Computed values

When hexagonal YAuGa (P63/mmc) is calculated with r2SCAN meta-GGA, the density of states within about 0.2 eV of the Fermi energy is 0.413 states/eV per atom.

We ran r2SCAN meta-GGA on trigonal TaNbMo (P3m1) and found that its density of states within about 0.2 eV of the Fermi energy is 0.895 states/eV per atom, its G_Hill is 59.01 GPa, its Hill-averaged Young's modulus is 161.8 GPa, its C11 is 290.1 GPa, its C12 is 174.9 GPa and its C13 is 180.7 GPa.

We ran DFT (PBEsol) on CrB-type BaPb (Cmcm) and found that its density of states within about 0.2 eV of the Fermi energy is 0.423 states/eV per atom, its G_Hill is 14.09 GPa, its Hill-averaged Young's modulus is 36.26 GPa, its νH is 0.286, its speed of sound (longitudinal, polycrystalline) is 2.564 km/s and its speed of sound (shear waves, polycrystal) is 1.403 km/s.

When β-MgPd3 is calculated with r2SCAN meta-GGA, the density of states within about 0.2 eV of the Fermi energy is 0.927 states/eV per atom.

We ran DFT (PBEsol) on InGaPSb (P4mm) (on the lattice of InGaAsSb) and found that its density of states within about 0.2 eV of the Fermi energy is 0.384 states/eV per atom and its mean carrier speed at the Fermi energy is 7.784 10⁵ m/s.

When cubic YP (Fm-3m) is calculated with r2SCAN meta-GGA, the density of states within about 0.2 eV of the Fermi energy is 0.074 states/eV per atom.

We ran WC on PdAuSnSb (P3m1) and found that its density of states within about 0.2 eV of the Fermi energy is 0.403 states/eV per atom and its mean carrier speed at the Fermi energy is 8.737 10⁵ m/s.

When gamma-VH2 (Fm-3m) is calculated with DFT (PBE), the density of states within about 0.2 eV of the Fermi energy is 0.485 states/eV per atom, the mean carrier speed at the Fermi energy is 3.365 10⁵ m/s, the orientationally averaged unscreened plasma frequency is 4.978 eV and the bulk resistivity × MFP, directional mean is 7.213 10⁻¹⁶ Ω m².

We ran r2SCAN meta-GGA on ZrC (Fm-3m) (on the lattice of TiC) and found that its density of states within about 0.2 eV of the Fermi energy is 0.112 states/eV per atom, its orientationally averaged unscreened plasma frequency is 3.742 eV and its bulk resistivity × MFP, directional mean is 25.88 10⁻¹⁶ Ω m².

When tetragonal Hf2ZrC2N (I4mm) is calculated with DFT (PBEsol), the density of states within about 0.2 eV of the Fermi energy is 0.204 states/eV per atom, the G_Hill is 199.3 GPa, the Hill-averaged Young's modulus is 476.6 GPa, the C11 is 514.9 GPa, the C12 is 159.2 GPa and the C13 is 107.9 GPa.

We ran PBE+D3(BJ) on fcc Ca (Fm-3m) ((001)-plane biaxial strain: -4.5%) and found that its density of states within about 0.2 eV of the Fermi energy is 1.231 states/eV per atom, its mean carrier speed at the Fermi energy is 3.331 10⁵ m/s, its orientationally averaged unscreened plasma frequency is 3.671 eV, its ωp (basal plane) is 3.718 eV, its c-axis Drude plasma frequency is 3.576 eV and its bulk resistivity × MFP, directional mean is 13.57 10⁻¹⁶ Ω m².

When hexagonal LaAuGe (P63mc) (at 2 gigapascals) is calculated with DFT-LDA (remark: doubtful), the density of states within about 0.2 eV of the Fermi energy is 0.273 states/eV per atom.

We ran DFT (PBEsol) on Zn3NSb (Pm-3m) and found that its density of states within about 0.2 eV of the Fermi energy is 0.237 states/eV per atom.

We ran DFT-LDA on rock salt TaC (at 6 gigapascals) and found that its density of states within about 0.2 eV of the Fermi energy is 0.296 states/eV per atom and its mean carrier speed at the Fermi energy is 10.08 10⁵ m/s.

When hexagonal Hf2CN (P-6m2) is calculated with DFT-LDA, the density of states within about 0.2 eV of the Fermi energy is 0.219 states/eV per atom.

We ran revPBE on B2 AlPt (Pm-3m) and found that its density of states within about 0.2 eV of the Fermi energy is 0.337 states/eV per atom.